Computed values

[GGA-PBE] Sr2RuSnO6 (strontium ruthenium tin oxide) [P4/mcc, tetragonal]: magnetic moment = 0.20 μ_B/atom
[MACE-MPA-0 (machine-learned potential)] VWO5 [I4mm]: mean atomic volume = 17.5 Å³ per atom
[DFT-LDA] MnS (manganese sulfide) [P63/mmc, hexagonal] (remark: not the ground state): magnetic moment = 0.93 μ_B/atom
[GGA-PBE] Sb1 Sc1 Se1 Te2, free-standing 2D crystal, +1% uniaxial strain along a shortest lattice vector, other dimensions held: calculated Eg^dir = 0.854 eV
[GGA-PBE] Li1 Na1 Nb1 O6 Ta1 [C2, monoclinic], +2% biaxial strain in the (100) plane, other dimensions held (remark: doubtful): electron effective mass = 3.32 m_0
[r²SCAN] C1 Hf2 N1 [P4/mmm, tetragonal]: density of states within about 0.2 eV of the Fermi energy = 0.203 states/eV per atom, avg. Fermi velocity vF = 9.657 10⁵ m/s
[PET-MAD-S 1.6 (machine-learned potential)] MgZnO2 (magnesium zinc oxide) [P-3m1, trigonal], -1.2% uniaxial strain along [11-20]: minimum optical phonon frequency ω_min at the Γ point (imaginary modes negative) = 84.00 1/cm
[GGA-PBEsol] ScMn4Al8 [I4/mmm]: density of states within about 0.4 eV of the Fermi energy = 0.670 states/eV per atom
[r²SCAN] In1 O4 P1 [Pnma, orthorhombic] (remark: doubtful): reciprocal of the direction-averaged inverse hole effective mass = 2.190 m_0
[PBE+D3(BJ)] In2AlGaN4 [P3m1]: calculated Eg^dir = 0.666 eV
[GFN1-xTB (tight binding)] SnSi9 (tin silicide) [R3m, rhombohedral]: Voigt–Reuss–Hill shear modulus = 38.17 GPa, isotropic Young's modulus in the Voigt–Reuss–Hill (VRH) scheme = 98.58 GPa, elastic stiffness coefficient c11 = 132.6 GPa, elastic stiffness coefficient c12 = 52.91 GPa, elastic stiffness coefficient c13 = 45.84 GPa, elastic stiffness coefficient c33 = 154.7 GPa
[GGA-PBE] rock-salt CdS [Fm-3m]: calculated Eg^dir = 1.591 eV; vs expt.: CdS (wurtzite, P63mc): band gap 2.42 eV (at Γ)